Calculated properties

wurtzite AlN (P63mc), Hf on Al's site next to Y on Al's site, charge 0, spin 1/2, about C1 symmetry, nucleus: Al with 4 N at 1.86 to 1.90 Å, 3.14 Å from the atom with the most spin; HSE06; ²⁷Al nuclear quadrupole coupling constant (NQCC) -3.56 MHz; EFG asymmetry parameter η 0.41; net spin within the atom's Voronoi cell 0.005 electrons; Ns↑ − Ns↓ in the atom's PAW sphere 0.002 electrons; Np↑ − Np↓ in the atom's PAW sphere 0.002 electrons; d contribution to the site's PAW-sphere spin magnetisation 0.001 electrons
SiCl4 on CO-precovered (9.6 nm⁻²) Si-terminated tetragonal WSi2(112), periodic surface cell of 1.24 square nanometres; rev-vdW-DF2 (remark: the surface itself rearranges; the layer rearranges into a lower form than its reference; the layer has a lower arrangement that the search missed; the search may have missed a lower arrangement of the layer; may include a further rebuilding of the surface; the layer is metastable); total net Bader charge summed over the adsorbate atoms 0.04 e; adsorption-induced work function change -0.19 eV; upper end of the adsorbate's harmonic vibrational spectrum 597 cm^-1
4H-SiC(0001), with one OH on each top Si atom, ordered monolayer of the aminosilane C8H21NSi (O-H* + R-SiMe2(NMe2) → O-SiMe2R* + HNMe2, R = butyl), 2.04 molecules per nm², 1 per cell; optB88-vdW on rev-vdW-DF2 geometries (remark: this kind of calculation missed its lab check; on the hexagonally stacked one of this polytype's two terraces; such changes were mostly too negative; the uncoated slab has two close forms, which differ in work function); work function shift ΔΦ on coating (vacuum-level step, excluding band bending) 0.04 eV
short-circuited Pt(110)/HfO2(001)/Pt(110) capacitor with a polar Pca2_1 film, 8 cation planes thick, fcc Pt strained to fit the film, abrupt single-domain model, polarization counted from cubic fluorite, polarized from bottom to top, with one O moved from the film's outermost layer into the electrode at the bottom interface, one per 79 Å², neutral cell, planes counted from the interface that the polarization points away from; r2SCAN+rVV10 (remark: not checked against measurements; the electrode is strained by up to 6.2%; an electrode reconstructed; the defect may be spread over several sites); cation–anion polar displacement along the film normal in cation plane 2 0.30 Å; cation–anion polar displacement along the film normal in cation plane 3 0.31 Å; cation–anion polar displacement along the film normal in cation plane 4 0.31 Å; cation–anion polar displacement along the film normal in cation plane 5 0.31 Å; cation–anion polar displacement along the film normal in cation plane 6 0.32 Å; cation–anion polar displacement along the film normal in cation plane 7 0.34 Å
GaN(10-10) surface terminated by one NH2 per top-layer Ga and one H per top-layer N, reaction NH2* + H2S → SH* + NH3 (surface group's replacement), 0.99 nm² simulation cell; RPBE//r2SCAN+rVV10 (remark: not checked against measurements; a higher saddle may lie on the way; the saddle covers only a later part of the step; the saddle covers only part of the step); reverse reaction barrier relative to the adsorbed product state 1.38 eV
homogeneous gas reaction in which SiHCl(CH3)2 and Al(CH3)3 swap ligands to yield SiH(CH3)3 and Al(CH3)2Cl; ωB97X-D3(BJ); r_Si–C (new bond in product 1) 1.87 Å; Si-C Mayer BO (bond formed, product 1) 1.11; Hirshfeld charge q(Si) in the first product 0.36 e; d(Al–Cl) of the new bond in the second product 2.11 Å; Mayer bond order between the newly bonded Al and Cl atoms in the second product 1.14; q(Al) (Hirshfeld, second product) 0.58 e
rutile TiO2 (#136), Ag_Ti, charge -2, spin 1/2, about C2h symmetry, nucleus: O with 2 Ti at 1.87 to 1.92 Å and 1 Ag at 2.10 Å, 2.1 Å from the atom with the most spin, mean of 2 alike; HSE06; ¹⁷O principal hyperfine coupling constant (smallest in magnitude) -33.1 MHz; principal component of A(¹⁷O) with the second-largest magnitude -34.3 MHz; ¹⁷O A-tensor eigenvalue of largest magnitude -98.4 MHz; core correction A1c to the ¹⁷O Fermi-contact hyperfine coupling 18.4 MHz
cubic AlAs (#216), compression ∥ [111], all other σij = 0; r²SCAN (remark: not checked against measurements; in r2SCAN an instability sets in before the peak); ideal strength in compression (first peak of true stress vs. strain) 26.4 GPa; compressive engineering strain at peak stress 24 %; ideal strength to Young's modulus ratio 0.189
amorphous 1:4:1 indium-gallium-zinc oxide, In atom (bonded to 5 O; to 6 O without the defect; 2.54 Å from the defect) at an O vacancy holding one H (charge +1; as H on metal; the missing O was bonded to 1 In and 3 Ga; nearest metals Ga at 1.9 Å, Ga at 2.1 Å, Ga at 2.5 Å, In at 2.5 Å and Ga at 3.2 Å); LAK on r2SCAN geometries (remark: such values missed their lab check, which had only other elements; a learned potential made the glass); ¹¹⁵In nuclear quadrupole coupling constant (C_Q) 213 MHz
amorphous In-Ga mixed oxide with a molar In-to-Ga ratio of 1:5, Ga atom (bonded to 5 O; 3.12 Å from the defect) at interstitial H (charge -1; as H on metal; nearest metals Ga at 1.5 Å, Ga at 2.6 Å, Ga at 2.7 Å, In at 2.8 Å and Ga at 3.1 Å); LAK on r2SCAN geometries (remark: such values missed their lab check; a learned potential made the glass; usually not the lowest form at this charge; includes a lasting rearrangement of the glass); ⁷¹Ga quadrupole coupling constant (C_Q) -13.7 MHz
β-Ga2O3 (#12), Fe_Ga–Mg_Ga pair, charge -1, spin 5/2, on the Ga site with 6 O at a mean 2.00 Å and the Ga site with 6 O at a mean 2.00 Å, about C1 symmetry, nucleus: O with 2 Ga at 1.84 to 1.97 Å, 1 Fe at 2.07 Å and 1 Mg at 2.14 Å, 2.07 Å from the atom with the most spin; r2SCAN on HSE06 geometries (remark: the sign means little, as η is near 1); CQ(¹⁷O) -3.30 MHz
cubic VC (#225), B bound to the C vacancy, B coordinated by 6 V, vacancy formation energy included, referenced to α-rhombohedral B and elemental C; r²SCAN (remark: not checked against measurements; run without spin, though r2SCAN would give the crystal moments); solution energy E_sol excluding zero-point energy 0.23 eV
amorphous-state HfOF2, reaction Hf* + PMe3(g) → Hf(PMe3)* at a top Hf atom (originally bonded to 6 F), in-plane supercell area: 1.39 nm2; HSE06-D3(BJ)//r2SCAN+rVV10 (remark: not checked against measurements; one site of one small amorphous model); ligand-uptake reaction energy -1.33 eV
amorphous In-Zn oxide (In:Zn = 1:5), O atom (bonded to 1 In and 3 Zn; 2.70 Å from the defect) at an O vacancy (charge 0; the missing O was bonded to 1 In and 3 Zn; nearest metals In at 2.1 Å, Zn at 2.2 Å, Zn at 2.5 Å, Zn at 2.7 Å and Zn at 3.1 Å); HSE06 on r2SCAN geometries (remark: such values missed their lab check; a learned potential made the glass; it may ionize in a larger cell); ¹⁷O C_Q -1.96 MHz
gas-phase dissociation MoCl4(thf)2⁻ → MoCl3(thf)2⁻ + Cl, thf: tetrahydrofuran; ωB97M-V//ωB97X-D3(BJ) (remark: not checked against measurements); ΔE_diss(0 K) 4.29 eV
Si3N4 capped with SiO2, N atom (bonded to 2 Si at 1.73 to 1.76 Å and 1 P at 1.76 Å; bonded to the added P; 1.9 Å into the amorphous Si3N4 from the interface) at a Si dangling bond (backed by three N) with P in place of the Si (charge 0; 2.1 Å into the amorphous Si3N4 from the interface) in a stack; r2SCAN ΔSCF on HSE06 geometries (remark: atoms' shifts narrowly missed their lab check; one small model of the interface); N 1s binding energy shift relative to the average inside the defect-free amorphous Si3N4 0.45 eV